Computed values

Formula, Symmetry, Theory, Result
CaMgIr2Ga2, P-3m1, r²SCAN, width of hyperbolic range 0.00 eV; mean interband ε2 from 800 to 2500 nm 26
SrAu2In2, I4/mmm, r²SCAN, shear modulus 19.6 GPa; Young's modulus 53.6 GPa; Poisson ratio 0.37; density 9.50 g/cm³; hydrostatic bulk modulus 66.7 GPa; universal anisotropy index 0.30
SrAg2GeS4, "Pmn21, orthorhombic", r2SCAN+rVV10 shifted to the HSE06 gap, refractive index at 589 nm (along a) 2.59; refractive index at 589 nm (along b) 2.47; refractive index at 589 nm (along c) 2.52
BaPdSb2, "Cmcm, orthorhombic", r2SCAN+rVV10, interband ε2 (0.5 eV) 55; interband ε2 (0.75 eV) 32; interband ε2 (1 eV) 20; interband ε2 (1.25 eV) 16; interband ε2 (1.5 eV) 14; interband ε2 (2 eV) 12
C12H8AgF3N2O4S, "P-1, triclinic", r2SCAN+rVV10 shifted to the HSE06 gap, refractive index at 589 nm (at 40° from c) 1.61; refractive index at 589 nm (at 52° from a) 1.80; refractive index at 589 nm (at 48° from b) 1.87
Ba2Zn4Ga3Si, "P-4m2, tetragonal", r²SCAN, colour CIELAB (L*) 77; colour CIELAB (a*) 2; colour CIELAB (b*) -1; colour CIELAB (C*) 2
C13H10NO2P, "C2, monoclinic", HSE06, calculated least direct gap 4.38 eV; calculated band gap with spin-orbit coupling 4.37 eV
C3H7N5O6, P-1, r2SCAN+rVV10 shifted to the HSE06 gap, onset of direct absorption at 1 per μm 4.46 eV; calculated onset above band gap 0.03 eV; onset of direct absorption at 10 per μm 4.55 eV; direct absorption at 589 nm 0.00 per μm; efficiency of an ideal solar cell 0.5 μm thick by direct absorption 0.0 %
SmIr2Ge2, "P4/nmm, tetragonal", r²SCAN, nearest neighbours (Ir–Ge) 2.42 Å; nearest neighbours (Sm–Ir) 3.22 Å
CaRhSi, "P4/nmm, tetragonal", r²SCAN, bulk modulus 77 GPa
CaHfBi2, "R-3m, rhombohedral", r2SCAN+rVV10, permittivity at 633 nm (ε1) 2.5; permittivity at 633 nm (ε2) 9.1
Bi6Ti3MoO18, P1, r²SCAN, "electrons per atom (filled shells, Mo 4d) 3.3; band centre from the valence band top (filled shells, Mo 4d) -4.71 eV; electrons per atom (filled shells, O 2p) 4.9; band centre from the valence band top (filled shells, O 2p) -2.51 eV"